First-principles data

Tl(0001) coating on K-terminated KMgF3(001) (cubic perovskite structure); r²SCAN+rVV10 with HSE06 band edges; electron barrier: 4.43 eV